zinc-blende BN, Br_{i} migration, path: the lowest for long-range travel, charge -1 | DFT (r2SCAN) (remark: a rival form or path lies close; not checked against measurements) | migration barrier at a hydrostatic volumetric strain of -1.5%: 4.141 eV | migration barrier at a hydrostatic volumetric strain of +1.5%: 4.316 eV | E_m at +2% biaxial (001) in-plane strain, most favourable orientation: 4.631 eV | migration energy at +1% strain under uniaxial stress along [110], most favorable orientation: 4.428 eV